First-principles data

C in Al12Ga24N36; HSE06 momentum matrix elements and transition energies; radiative electron capture coefficient 0.529 10⁻¹³ cm³/s
Be center in GaN; HSE06 momentum matrix elements and transition energies; radiative electron capture coefficient 0.484 10⁻¹³ cm³/s
As center in Al9Ga27N36; HSE06 momentum matrix elements and transition energies; radiative electron capture coefficient 5.32 10⁻¹³ cm³/s
Hg–S center in Ga32In4N36; HSE06 momentum matrix elements and transition energies; radiative electron capture coefficient 4.17 10⁻¹³ cm³/s